[BLYP] MgCu2 [Fd-3m]: single-crystal elastic constant C33 = 111 GPa, single-crystal elastic constant C44 = 37.1 GPa, single-crystal elastic constant C66 = 37.1 GPa [experiment: C44 42.3 GPa]